Computed values

a-InZnO (In:Zn = 5:1), O atom (bonded to 3 In and 1 Zn at 2.06 to 2.30 Å), quenched sample no. 7, free of defects | HSE06 on r²SCAN geometries (remark: such values missed their lab check; a learned potential made the glass) | ¹⁷O C_Q: -1.73 MHz
amorphous phase of In-Ga-Zn-O with 3:2:1 cation stoichiometry, O atom (bonded to 2 In and 1 Ga; to 2 In and 2 Ga without the defect; 2.15 Å from the defect) at an O vacancy (charge +2; the missing O was bonded to 1 In and 2 Ga; nearest metals In at 2.2 Å, Ga at 2.4 Å, Ga at 3.2 Å, In at 3.7 Å and Ga at 3.8 Å) | r²SCAN (remark: such values missed their lab check; a learned potential made the glass) | ¹⁷O C_Q: 3.56 MHz | electric field gradient asymmetry parameter: 0.18
amorphous phase of In-Ga-Zn-O with 1:1:4 cation stoichiometry, O atom (bonded to 1 Ga and 3 Zn; 2.94 Å from the defect) at an O vacancy with one H 2.1 Å away (charge -1; as H on metal; the missing O was bonded to 1 Ga and 2 Zn; the metals nearest to the vacant site are Ga at 1.5 Å, Zn at 1.6 Å, Zn at 1.9 Å, Ga at 3.3 Å and Zn at 3.4 Å) | LAK on r²SCAN geometries (remark: such values missed their lab check; a learned potential made the glass; it may ionize in a larger cell; metals trap two of the electrons, and in HSE06 such forms are almost never as stable as charge +1) | ¹⁷O C_Q: 2.51 MHz
a-InZnO (In:Zn = 1:2), O atom (bonded to 1 In and 3 Zn; 3.33 Å from the defect) at an O vacancy (charge +2; the missing O was bonded to 2 In and 2 Zn; nearest metals Zn at 2.2 Å, In at 2.5 Å, Zn at 2.6 Å, In at 2.6 Å and Zn at 3.3 Å) | HSE06 on r²SCAN geometries (remark: such values missed their lab check; a learned potential made the glass) | ¹⁷O C_Q: -2.14 MHz
amorphous In-Ga-Zn oxide (In:Ga:Zn = 3:1:1), O atom (bonded to 1 In, 1 Ga and 1 Zn; to 2 In, 1 Ga and 1 Zn without the defect; 3.77 Å from the defect) at interstitial H (charge -1; as a hydroxyl; nearest metals In at 2.4 Å, In at 2.7 Å, In at 2.7 Å, In at 3.0 Å and Ga at 3.2 Å) | r²SCAN (remark: such values missed their lab check; a learned potential made the glass; the structure isn't a minimum in HSE06; it may ionize in a larger cell; metals trap two of the electrons, and in HSE06 such forms are almost never as stable as charge +1; the sign means little, as η is near 1) | ¹⁷O C_Q: -4.22 MHz | electric field gradient asymmetry parameter: 0.97
amorphous phase of In-Ga-Zn-O with 2:3:1 cation stoichiometry, O atom (bonded to 1 In and 3 Ga; 2.93 Å from the defect) at interstitial H (charge -1; as H on metal; nearest metals Ga at 1.7 Å, In at 2.2 Å, Ga at 2.8 Å, Zn at 2.9 Å and In at 3.0 Å) | r²SCAN (remark: such values missed their lab check; a learned potential made the glass; usually not the lowest form at this charge; includes a lasting rearrangement of the glass) | ¹⁷O C_Q: -2.65 MHz | electric field gradient asymmetry parameter: 0.23
a-GaZnO (Ga:Zn = 5:1), O atom (bonded to 3 Ga and 1 Zn; 3.34 Å from the defect) at an O vacancy holding two H (charge 0; as two H on metals; the missing O was bonded to 3 Ga; nearest metals Ga at 1.7 Å, Ga at 1.9 Å, Ga at 2.1 Å, Zn at 2.9 Å and Ga at 3.0 Å) | r²SCAN (remark: such values missed their lab check; a learned potential made the glass) | ¹⁷O C_Q: 2.97 MHz | electric field gradient asymmetry parameter: 0.31
amorphous phase of In-Ga-Zn-O with 1:3:2 cation stoichiometry, O atom (bonded to 1 In and 2 Ga; 3.67 Å from the defect) at an O vacancy (charge 0; the missing O was bonded to 1 In and 2 Ga; nearest metals Ga at 1.6 Å, Ga at 1.8 Å, In at 2.5 Å, Ga at 3.0 Å and Zn at 3.2 Å) | HSE06 on r²SCAN geometries (remark: such values missed their lab check; a learned potential made the glass) | ¹⁷O C_Q: 5.06 MHz
a-InGaO (In:Ga = 1:5), O atom (bonded to 1 In and 3 Ga; 2.41 Å from the defect) at interstitial H (charge -1; as a hydroxyl; nearest metals Ga at 2.5 Å, In at 2.7 Å, Ga at 2.7 Å, Ga at 2.9 Å and Ga at 2.9 Å) | r²SCAN (remark: such values missed their lab check; a learned potential made the glass; metals trap two of the electrons, and in HSE06 such forms are almost never as stable as charge +1; the sign means little, as η is near 1) | ¹⁷O C_Q: 2.12 MHz | electric field gradient asymmetry parameter: 0.95
amorphous InGaZnO4 (cooled at 270 K/ps), O atom (bonded to 3 In and 1 Ga; 2.65 Å from the defect) at an O vacancy with one H 3.0 Å away (charge -1; as H on metal; the missing O was bonded to 1 In, 1 Ga and 1 Zn; the metals nearest to the vacant site are Zn at 1.6 Å, In at 2.0 Å, Ga at 2.5 Å, Zn at 3.1 Å and Zn at 3.5 Å) | r²SCAN (remark: such values missed their lab check; a learned potential made the glass; it may ionize in a larger cell; metals trap two of the electrons, and in HSE06 such forms are almost never as stable as charge +1; includes a lasting rearrangement of the glass) | ¹⁷O C_Q: -2.89 MHz | electric field gradient asymmetry parameter: 0.46
amorphous In-Ga-Zn oxide (In:Ga:Zn = 5:1:6), O atom (bonded to 2 In and 2 Zn; 2.66 Å from the defect) at an O vacancy with one H 3.7 Å away (charge -1; as H on metal; the missing O was bonded to 2 In and 2 Zn; the metals nearest to the vacant site are Zn at 1.8 Å, In at 2.0 Å, Zn at 2.3 Å, In at 2.7 Å and In at 3.4 Å) | r²SCAN (remark: such values missed their lab check; a learned potential made the glass; it may ionize in a larger cell; metals trap two of the electrons, and in HSE06 such forms are almost never as stable as charge +1) | ¹⁷O C_Q: -2.66 MHz | electric field gradient asymmetry parameter: 0.86
a-GaZnO (Ga:Zn = 1:2), O atom (bonded to 4 Zn; 3.28 Å from the defect) at an O vacancy holding one H (charge +1; as H on metal; the missing O was bonded to 1 Ga and 2 Zn; nearest metals Ga at 1.8 Å, Zn at 1.9 Å, Zn at 2.4 Å, Zn at 3.3 Å and Zn at 3.4 Å) | r²SCAN (remark: such values missed their lab check; a learned potential made the glass) | ¹⁷O C_Q: 2.53 MHz | electric field gradient asymmetry parameter: 0.43
amorphous phase of In-Ga-Zn-O with 2:1:3 cation stoichiometry, O atom (bonded to 1 In, 1 Ga and 1 Zn; 3.72 Å from the defect) at an O vacancy holding one H (charge -1; as H on metal; the missing O was bonded to 2 In and 1 Ga; nearest metals Ga at 2.0 Å, In at 2.4 Å, In at 2.4 Å, Zn at 3.1 Å and Ga at 3.1 Å) | HSE06 on r²SCAN geometries (remark: such values missed their lab check; a learned potential made the glass; it may ionize in a larger cell; metals trap two of the electrons, and in HSE06 such forms are almost never as stable as charge +1; includes a lasting rearrangement of the glass) | ¹⁷O C_Q: 4.85 MHz
amorphous In-Zn oxide (In:Zn = 1:5), O atom (bonded to 1 In and 3 Zn; 2.54 Å from the defect) at an O vacancy holding one H (charge -1; as H on metal; the missing O was bonded to 1 In and 3 Zn; nearest metals Zn at 1.7 Å, Zn at 1.9 Å, In at 2.1 Å, Zn at 2.6 Å and Zn at 2.9 Å) | HSE06 on r²SCAN geometries (remark: such values missed their lab check; a learned potential made the glass; it may ionize in a larger cell; metals trap two of the electrons, and in HSE06 such forms are almost never as stable as charge +1) | ¹⁷O C_Q: 2.45 MHz
amorphous phase of In-Ga-Zn-O with 1:4:1 cation stoichiometry, O atom (bonded to 3 Ga; 2.80 Å from the defect) at an O vacancy holding one H (charge -1; as H on metal; the missing O was bonded to 1 In, 2 Ga and 1 Zn; nearest metals Ga at 1.7 Å, Zn at 2.1 Å, In at 2.3 Å, Ga at 2.6 Å and Ga at 3.4 Å) | LAK on r²SCAN geometries (remark: such values missed their lab check; a learned potential made the glass; metals trap two of the electrons, and in HSE06 such forms are almost never as stable as charge +1; includes a lasting rearrangement of the glass) | ¹⁷O C_Q: 5.88 MHz
amorphous In-Ga-Zn oxide (In:Ga:Zn = 2:1:2), O atom (bonded to 1 Ga and 2 Zn; 3.04 Å from the defect) at an O vacancy with one H 2.2 Å away (charge -1; as H on metal; the missing O was bonded to 1 In and 3 Zn; the metals nearest to the vacant site are Zn at 1.5 Å, In at 1.9 Å, Zn at 2.4 Å, Zn at 2.5 Å and Zn at 3.7 Å) | r²SCAN (remark: such values missed their lab check; a learned potential made the glass; metals trap two of the electrons, and in HSE06 such forms are almost never as stable as charge +1) | ¹⁷O C_Q: 4.70 MHz | electric field gradient asymmetry parameter: 0.49